Simulation summary

C28H30O2S2 (P-1) (at 1.5 GPa) was studied in SCC-DFTB+LJ (tight binding), where its calculated smallest direct gap equals 1.486 eV. NaGaCr2O8 (C2/m) (+3.6% biaxial strain in the (100) plane, other dimensions held) was studied in r2SCAN0, where its calculated smallest direct gap equals 4.566 eV. Within WC, tetragonal Na2H4ScO4Cl (P4/nmm) is found to have a calculated smallest direct gap of 4.538 eV. Cd4Mg3S6Se (R3m) was studied in DFT-r2SCAN, where its calculated smallest direct gap equals 1.626 eV.